DFT results

C (space group Fd-3m), Se on C's site
functional: r2SCAN meta-GGA
Bader charge of the Se atom in charge state +2: 1.13 e
Bader charge of the Se atom in charge state +1: 1.06 e
Bader charge of the Se atom in charge state 0: 1.03 e
Bader charge of the Se atom in charge state -1: 0.87 e